When the reaction aniline → C6H6N* + H* (by C-H scission) on H-terminated Ru(0001) with one H atom in every fcc hollow (1.01 nm² cell, gas at 10 Pa) is calculated with transition-state theory on optB88-vdW//r²SCAN+rVV10 (remark: r2SCAN+rVV10 missed its lab check on sticking probabilities; assumes that the H is carried off; with estimated vibrations), the log10 of the net rate per site in s⁻¹, ignoring competing reactions (150 °C) is -17.0, the log10 of the net rate per site in s⁻¹, ignoring competing reactions (250 °C) is -13.8, the log10 of the net rate per site in s⁻¹, ignoring competing reactions (350 °C) is -11.6 and the log10 of the net rate per site in s⁻¹, ignoring competing reactions (450 °C) is -9.9.

We ran transition-state theory on optB88-vdW//r²SCAN+rVV10 on the reaction F* + BuSH → SBu* + HF (BuSH = butanethiol) on amorphous HfO2 bearing 6.7 fluorine atoms per square nanometer (1.19 nm² cell, gas at 10 Pa) (remark: r2SCAN+rVV10 missed its lab check on sticking probabilities; includes a rearrangement of the surface; one patch of a glass that a learned potential made; other bonds change too; the slab has a lower form) and found that its log10 of the net rate per site in s⁻¹, ignoring competing reactions (150 °C) is -8.3, its log10 of the net rate per site in s⁻¹, ignoring competing reactions (250 °C) is -5.2, its log10 of the net rate per site in s⁻¹, ignoring competing reactions (350 °C) is -4.2 and its log10 of the net rate per site in s⁻¹, ignoring competing reactions (450 °C) is -3.5.